| Crystal | Space group | Case | Theory | Theoretical E<sub>gap</sub> [eV] |
|---|---|---|---|---|
| ScIn<sub>2</sub>N<sub>3</sub> | P-3m1, trigonal | (0001) in-plane biaxial strain of -1.5% | QSGW | 2.50 |